Calculated properties

With DD-PBE0 on HSE06 geometries, we obtain for Pd substituting for Al (PdAl) in alpha-aluminum(III) oxide (charge -1, spin 1, about C3 symmetry, nucleus: Al with 6 O at 1.89 to 1.95 Å, 2.68 Å from the atom with the most spin) a ²⁷Al nuclear quadrupole coupling constant (NQCC) of 2.12 MHz and a Voronoi spin population of the atom of -0.004 electrons.